First-principles data

- wurtzite BeO, substitutional Zn on the Be site (ZnBe): r2SCAN shortest Zn–O bond length, q = +1 1.84 Å, zinc displacement from the lattice site in the +1 charge state 0.09 Å, shortest Zn–O bond length, q = -2 1.99 Å, zinc displacement from the lattice site in the -2 charge state 0.18 Å
- cuprite Cu2O, Zn in an interstitial position (Zn_i): DD-RSH-CAM (remark: the guest may have taken a host atom's site; this charge state isn't settled) shortest Zn–O bond length, q = +2 1.86 Å
- bixbyite In2O3 in Ia-3, interstitial Zn: r2SCAN shortest Zn–O bond length, q = +2 2.10 Å
- monoclinic ZrO2 in P21/c, Zn on Zr's site: HSE06 (remark: this charge state isn't settled) shortest Zn–O bond length, q = -2 2.01 Å, zinc displacement from the lattice site in the -2 charge state 0.13 Å
- tetragonal TiBaO3 in P4mm, no. 99, Zn in an interstitial position (Zn_i): r2SCAN (remark: the perfect host is probably unstable at 0 K) shortest Zn–O bond length, q = +2 1.95 Å
- ordered Hf0.5Zr0.5O2 in P21, no. 4, substitutional Zn on the Hf site (ZnHf), alloy with ordered site occupancies: r2SCAN (remark: this charge state isn't settled) shortest Zn–O bond length, q = +1 1.97 Å, zinc displacement from the lattice site in the +1 charge state 0.42 Å
- tausonite (TiSrO3), substitutional Zn on the Ti site (ZnTi): DD-RSH-CAM shortest Zn–O bond length, q = +2 1.93 Å, zinc displacement from the lattice site in the +2 charge state 0.21 Å, shortest Zn–O bond length, q = +1 1.88 Å, zinc displacement from the lattice site in the +1 charge state 0.33 Å, shortest Zn–O bond length, q = -2 2.06 Å, zinc displacement from the lattice site in the -2 charge state 0.00 Å
- B-Nb2O5 in C2/c, no. 15, Zn in an interstitial position (Zn_i): DD-RSH-CAM shortest Zn–O bond length, q = +2 1.96 Å, shortest Zn–O bond length, q = +1 1.94 Å